{"compound": "HfTa2Nb3N6", "space_group": "Pm", "system": "C_i^0, 24-atom supercell, referenced to the pure elements", "method": "LDA", "remark": "doubtful: it includes the strain energy of another functional's geometry", "formation energy E_f [eV]": 4.25}
{"compound": "Sn2Si4C3Ge3", "space_group": "Pmm2", "system": "C_i^0, 24-atom supercell, referenced to the pure elements", "method": "PBEsol", "formation energy E_f [eV]": 1.79}
{"compound": "rock-salt scandium arsenide", "system": "F_i^0, 32-atom host supercell, As-rich regime", "method": "PET-MAD-S 1.6 (machine-learned potential)", "formation energy E_f [eV]": -2.08}
{"compound": "MgSnO2", "space_group": "Pm", "system": "V_O^0 (site 5 of 6), 24-atom supercell, referenced to the pure elements", "method": "rev-vdW-DF2", "formation energy E_f [eV]": 5.26}